[DFT-PBEsol] tin sesquiselenide (Sn2Se3) (space group Pnma): formation enthalpy = -0.39 eV atom⁻¹
[DFT (LDA)] Hf2ZrS3Se3 (space group R3) (remark: doubtful: it includes the strain energy of another functional's geometry): formation enthalpy = -1.51 eV atom⁻¹
[SevenNet-l3i5 (machine-learned potential)] YAgOSe (space group R-3m): formation enthalpy = -1.88 eV atom⁻¹
[DFT-HSE06] Co2Ni8Pt (space group C2/m) (remark: doubtful: it includes the strain energy of another functional's geometry): formation enthalpy = -0.10 eV atom⁻¹
[rev-vdW-DF2] SnGeIn4Te8 (space group P2/m): formation enthalpy = -0.23 eV atom⁻¹
[DFT-HSE06] As2K4Pd (space group R-3m) (remark: doubtful: it includes the strain energy of another functional's geometry): formation enthalpy = -0.37 eV atom⁻¹
[DFT-r2SCAN] Al2InPtSn2Sr3 (space group Amm2): formation enthalpy = -0.66 eV atom⁻¹
[OFR2] Ga2PSb (space group C2/m) (remark: doubtful: it includes the strain energy of another functional's geometry): formation enthalpy = -0.01 eV atom⁻¹
[DFT-PBEsol] GaIrRuV (space group F-43m): formation enthalpy = -0.43 eV atom⁻¹
[vdW-DF-C09] ZrVGe (space group I4/mmm) (remark: doubtful: it includes the strain energy of another functional's geometry): formation enthalpy = -0.71 eV atom⁻¹
[LAK] AlRe8Ti2Zr (space group P3m1) (remark: doubtful: it includes the strain energy of another functional's geometry): formation enthalpy = -0.31 eV atom⁻¹
[rev-vdW-DF2] AlB6InN6P2 (space group C2): formation enthalpy = -0.52 eV atom⁻¹